Calculated properties

clean Si0.5Ge0.5(001)-2×1, strained to the lattice of Si (−2.0%), reaction PH3(g) → PH2* + H* (dissociative adsorption; PH2 goes to the Si atom and H to the Ge atom) at the two atoms of one dimer (bare Si and bare Ge), 2.36 nm² cell; transition-state theory on rev-vdW-DF2//r2SCAN+rVV10 (remark: r2SCAN+rVV10 missed its lab check on barriers; one random arrangement of the alloy); log10 r (r in s⁻¹ per free site), from the gas phase at 1 Torr and 400 °C 3.3; log10 r (r in s⁻¹ per free site), from the gas phase at 1 Torr and 600 °C 3.1; log10 r (r in s⁻¹ per free site), from the gas phase at 1 Torr and 800 °C 3.0; log10 r (r in s⁻¹ per free site), from the gas phase at 1 Torr and 1000 °C 2.9; log10(k/s⁻¹) from the adsorbed state at 400 °C 6.4; log10(k/s⁻¹) from the adsorbed state at 600 °C 7.7
monoclinic ZrO2 (space group No. 14), nearest-neighbor Mg_Zr–Ge_Zr pair, charge -1, spin 1/2, about C1 symmetry, nucleus: Zr with 7 O at 2.09 to 2.21 Å, 3.12 Å from the atom with the most spin; DD-PBE0 on HSE06 geometries (remark: this charge is never the stable one); e²qQ/h (⁹¹Zr) -22.7 MHz; Voronoi atomic spin population ρ -0.005 electrons
C (space group No. 227), Re_C, net spin 1 μB at charge 0 and 0 μB at charge -1; HSE06 hybrid DFT (remark: such values missed their lab check); luminescence band width at 0 K for capture of an electron by the defect with charge 0 0.13 eV; spectral width of the emission at T = 0 K (h⁺ capture, initial q = -1) 0.12 eV
NbAl3 (space group I4/mmm), D022 structure, in uniaxial strain normal to (110), lateral lattice held; r2SCAN meta-GGA; lowest vibrational frequency of a small supercell strained 18% in tension (rigid translations removed, imaginary shown as negative) 1.69 THz
a-In–Ga–Zn–O with cation ratio In:Ga:Zn = 1:3:6, O atom (bonded to 4 Zn; 2.80 Å from the defect) at an O vacancy holding one H (charge +1; as H on metal; the missing O was bonded to 2 Ga and 2 Zn; nearest metals Zn at 1.8 Å, Ga at 1.9 Å, Ga at 2.4 Å, Zn at 2.4 Å and Ga at 3.5 Å); HSE06 on r2SCAN geometries (remark: such values missed their lab check; a learned potential made the glass; the sign means little, as η is near 1); ¹⁷O quadrupole coupling C_Q (eQV_zz/h) 1.81 MHz
interstitial H near the interface of Si4O5N2 on Si(001), 0.0 Å into the amorphous Si4O5N2 from interface 1, bonded to 1 Si at charge +1, bonded to 1 Si at charge -1, Fermi level at the VBM of Si, against H2 molecules; HISS (remark: one site in one model; includes a wider rearrangement of the stack; its rebonding leaves an atom further out short of a bond; not checked against measurements); defect formation energy E_f for q = 0 0.09 eV
gaseous TiCpH2, name: (cyclopentadienyl)dihydridotitanium; G0W0@ωB97X-D3(BJ)//ωB97X-D3(BJ) (remark: not checked against measurements); binding energy of occupied level 13, counted from the highest, with levels of like energy grouped 23.0 eV; binding energy of occupied level 14, counted from the highest, with levels of like energy grouped 27.5 eV
the gas-phase dissociative electron attachment e⁻ + V(vinyl)4 → V(vinyl)3⁻ (rearranged) + C2H3; ωB97M-V//ωB97X-D3(BJ) (remark: not checked against measurements); thermochemical reaction threshold ΔE(0 K) 0.86 eV
cleavage of the Si–O bond by aqueous HF2⁻ in the Si(OSiH3)F2-OSiH3 cluster model of SiO2, no further explicit waters, etchant at 1 mol/L, associative path; DLPNO-CCSD(T)/CBS//B3LYP-D4 plus ωB97M-V/SMD solvation (remark: this method missed its lab check; with so few waters the barrier may be far off); ΔG‡ at 25 °C (maximum rise in G from the reactants or any prior minimum) 77.3 kJ mol⁻¹; base-10 logarithm of the per-bond Eyring rate in s⁻¹ at 25 °C and an etchant concentration of 1 mol L⁻¹ -0.8
(101) surface of α-cristobalite SiO2 with 4.9 Q³ silanols/nm², band of the O-H stretch of OH bonded to Ta (3 modes per cell) at the reacting site before the step Ta-O-H* + HfCl4 → Ta-O-HfCl3* + HCl (earlier: TaCl5 binds at O-H and loses Cl as HCl, then H2O replaces the grafted group's Cl with OH, releasing HCl (four times)), 1.6 nm² cell; rev-vdW-DF2; mean bond length ⟨r⟩ of the stretching bonds 0.972 Å
reaction SiH3CH3* → CH3* + SiH3* on Si-terminated PtSi(011) (axes b < a < c) precovered with 3.8 CH3 per nm², 1.58 nm² cell; harmonic transition-state theory on r2SCAN+rVV10//rev-vdW-DF2 (remark: the same calculation in rev-vdW-DF2 missed its lab check on clean surfaces' barriers); log10 of the rate constant of the forward reaction in s⁻¹ at 200 °C -1.5; log10 of the rate constant of the forward reaction in s⁻¹ at 300 °C 0.7; log10 of the rate constant of the forward reaction in s⁻¹ at 400 °C 2.3; log10 of the reverse rate constant in s⁻¹ at 300 °C, per site at unit coverages -11.8; log10 of the unblocked reaction probability per gas-surface encounter at 300 °C (no blocking by the layer) -11.4
amorphous Al2O3 on amorphous InGaZnO4, O atom (bonded to 1 S at 1.54 Å, 1 Al at 1.87 Å and 1 In at 2.43 Å; bonded to the added S; at the interface) at an O vacancy with added S (charge +6; 0.9 Å into the amorphous InGaZnO4 from the interface) in a stack; HSE06 hybrid DFT (remark: one small model of the interface; includes a wider rearrangement of the stack; an unsure alignment; atoms move off their sites); q_IAO(O) in the ground state -0.81 e
gaseous PdMe, name: methylpalladium; binary-encounter-Bethe (BEB) theory on G0W0 levels//ωB97X-D3(BJ) (remark: not checked against measurements); electron-impact total ionization cross section (TICS) at 8 eV 0.0212 Å²; electron-impact total ionization cross section (TICS) at 10 eV 0.505 Å²; electron-impact total ionization cross section (TICS) at 12 eV 1.50 Å²; electron-impact total ionization cross section (TICS) at 15 eV 3.11 Å²; electron-impact total ionization cross section (TICS) at 20 eV 5.52 Å²; electron-impact total ionization cross section (TICS) at 30 eV 8.52 Å²
rutile TiO2 (space group P42/mnm), Ir on Ti's site, charge +1, spin 1, about D2h symmetry, nucleus: O with 3 Ti at 1.94 to 1.98 Å, 4.57 Å from the atom with the most spin, mean of 8 alike; HSE06 hybrid DFT; principal component of A(¹⁷O) with the smallest absolute value 0.13 MHz; principal component of A(¹⁷O) with the second-largest magnitude 0.18 MHz; ¹⁷O HFC principal value A_ii (greatest in magnitude) -0.91 MHz; core contribution to the ¹⁷O Fermi contact term 0.24 MHz
a-GaZnO (Ga:Zn = 5:1), hydroxyl's O at interstitial H (charge +1); r2SCAN with half a core hole (remark: such values missed their lab check; a learned potential made the glass; some sites include a lasting rearrangement of the glass); spread (1 s.d.) of the shift in the centre of gravity of the O K-edge absorption among 33 sites 0.28 eV; averaged shift in the mean absorption energy of the O K edge relative to the same atom without the defect, 24 sites bonded to 2 Ga 1.46 eV; average shift in the center of gravity of the O K-edge absorption relative to the same atom without the defect (3 sites with 2 Ga and 1 Zn nearest neighbors) 1.00 eV; average shift in the center of gravity of the O K-edge absorption relative to the same atom without the defect (4 sites with 1 Ga and 1 Zn nearest neighbors) 1.26 eV
Ta (space group Im-3m), Fe on Ta's site at the 1/2⟨111⟩ edge dislocation, Burgers vector 1/2⟨111⟩, line along ⟨112⟩, glide plane (110), one defect per 8.0 Å of line; DFT (PBEsol) (remark: the same calculation in r2SCAN missed its lab check); binding energy to the dislocation (positive = attractive) 0.83 eV
wurtzite GaN (space group P63mc), Al on Ga's site next to interstitial Be, charge +2, Cs symmetry, local vibrational mode: the highest of 10 found about its light atoms; r2SCAN meta-GGA (remark: further local modes may be missing); harmonic wavenumber shift Δν for ¹⁵N-for-¹⁴N substitution at one nitrogen atom 1.67 Å from the defect's beryllium -3.7 cm⁻¹
bare Ru(0001), band of the antisymmetric C-H stretch of CH3 bonded to Si (2 modes per cell) at the reacting site after the step SiHMe3 → SiMe3* + H*, 1.0 nm² cell; DFT (PBEsol) (remark: the product may have lower forms); mean bond length ⟨r⟩ of the stretching bonds 1.103 Å
gaseous GeCl3(NH2), name: aminotrichlorogermane; binary-encounter-Bethe (BEB) theory on G0W0 levels//ωB97X-D3(BJ) (remark: not checked against measurements); electron-impact total ionization cross section (TICS) at 12 eV 0.0926 Å²; electron-impact total ionization cross section (TICS) at 15 eV 1.90 Å²; electron-impact total ionization cross section (TICS) at 20 eV 5.68 Å²; electron-impact total ionization cross section (TICS) at 30 eV 10.8 Å²; electron-impact total ionization cross section (TICS) at 50 eV 14.9 Å²; electron-impact total ionization cross section (TICS) at 70 eV 15.6 Å²
ZnS (space group No. 186), wurtzite structure, in shear on (0001) along [1-100], other stresses relaxed; r2SCAN meta-GGA (remark: this method missed its lab check); theoretical strength in shear τ_th (first local maximum of the Cauchy stress) 5.91 GPa; normalized ideal shear strength τ_max/G 0.200
a-GaZnO (Ga:Zn = 1:5), O atom (bonded to 4 Zn; 3.72 Å from the defect) at an O vacancy (charge 0; the missing O was bonded to 2 Ga and 1 Zn; nearest metals Ga at 1.6 Å, Ga at 1.8 Å, Zn at 2.5 Å, Zn at 3.0 Å and Zn at 3.4 Å); r2SCAN meta-GGA (remark: such values missed their lab check; a learned potential made the glass); ¹⁷O quadrupole coupling C_Q (eQV_zz/h) -1.76 MHz; EFG asymmetry parameter η 0.89
InAlP2 (P-4m2) with O on 1.56% of the P sites (3.4×10²⁰ cm⁻³), ordered alloy, periodic array of neutral dopants, at the undoped r2SCAN lattice, no spin-orbit coupling; LAK on r2SCAN geometries (remark: not checked against measurements); computed mean energy of the second-lowest majority-spin impurity band in the gap above the valence band edge 2.15 eV; computed second-lowest majority-spin in-gap impurity band bottom above the VBM 2.07 eV; computed upper edge of the second-lowest majority-spin in-gap impurity band relative to the VBM 2.30 eV; filling of the second-lowest majority-spin impurity band in the gap 0.0 %; share on O of the second-lowest majority-spin impurity band in the gap 4 %; projected weight on the oxygen dopant's neighbours of the second-lowest majority-spin impurity band in the band gap 52 %
zinc-blende GaP, nearest-neighbor V_Ga–Si_Ga pair, charge 0, spin 1, about Cs symmetry, nucleus: P with 3 Ga at 2.33 to 2.35 Å, 3.59 Å from the atom with the most spin; DD-PBE0 on HSE06 geometries (remark: the isotropic part lacks core polarization); isotropic ³¹P hyperfine coupling constant 162 MHz; ³¹P dipolar HFC A_dip (A∥ = A_iso + 2A_dip) 24.0 MHz
the aqueous equilibrium [Au(CH2N5)(H2O)] + CH2N5⁻ ⇌ [Au(CH2N5)2]⁻ + H2O, ligand, in any protonation state: 5-aminotetrazolate; ωB97M-V/SMD//B3LYP-D4 with no outer waters (remark: this method missed its lab check; the method's mean absolute error on like measurements is 9.3 log units); log10 of the association constant at 25 °C 12.2; Δ_rG° at 25 °C -69.7 kJ mol⁻¹
PtAl2 (space group Fm-3m), I trapped at a vacancy of Al, I next to 4 Pt and 6 Al, including the vacancy's formation, I taken from HI with release of H2, removed Al referred to the pure element; RPBE on rescaled r2SCAN geometries (remark: not checked against measurements); dissolution energy neglecting zero-point vibrations 3.14 eV; energy of solution corrected for zero-point vibrations using r2SCAN frequencies 3.16 eV
CoSi (space group No. 198), B20 structure, in shear on (001) along [100], other stresses relaxed; r2SCAN meta-GGA; small-strain shear modulus 136 GPa
an O vacancy with added F near the interface of HfO2 on Si(001), 6.5 Å into the amorphous HfO2 from interface 1, the upper (001) face of Si against HfO2; r2SCAN meta-GGA (remark: one site in one model; not checked against measurements); binding energy of F relative to an interstitial F 6.0 Å into the amorphous HfO2, E_F at the conduction-band minimum of Si (positive = bound) 2.10 eV
gas-phase dissociative electron attachment e⁻ + Cu(dmae)2 → Cu(dmae)⁻ + dmae, dmae: 2-dimethylaminoethoxo; B2GP-PLYP-D3(BJ)//ωB97X-D3(BJ) (remark: not checked against measurements); thermochemical reaction threshold ΔE(0 K) 2.93 eV
the gas-phase protolysis WCl4F2 + HF → WCl3F3 + HCl; r2SCAN-D4//ωB97X-D3(BJ) (remark: the same calculation in ωB97M-V missed its lab check on transition metals' reaction enthalpies); ΔH of reaction at 298 K -34.2 kJ mol⁻¹
monoclinic (P21/c) Hf0.5Zr0.5O2 with Al on 6.25% of the cation sites, Ti on 3.12% of the cation sites and compensating vacancies on 1.56% of the O sites, stress-free, one quasi-random Zr15Hf14Al2TiO63 cell; DFT (PBEsol) (remark: not checked against measurements); computed E_gap (counting any defect levels) 3.30 eV
the reaction CH3OH* → CH3O* + H* on Mo(110) precovered with 1.7 C6H6 per nm², 1.75 nm² cell; r2SCAN+rVV10//rev-vdW-DF2 (remark: the same calculation in rev-vdW-DF2 missed its lab check on clean surfaces' barriers; the clean surface's cell may differ in width); TS energy shift, covered minus clean surface, gas-referenced 0.16 eV
bare, unpassivated (110) In0.5Ga0.5As, O atom (bonded to H and C) of intact adsorbed acetic acid, coverage 0.69 per nm²; r2SCAN ΔSCF on r2SCAN+rVV10 geometries (remark: not checked against measurements; the alloy is an ordered stand-in; less sure, as electrons probably drifted into a level that the hole pulls down); ΔE_B(O 1s) referenced to gas-phase AcOH (O bonded to H and C) -1.37 eV; final-state (screening) part of the O 1s shift relative to O bonded to H and C in gaseous AcOH -2.45 eV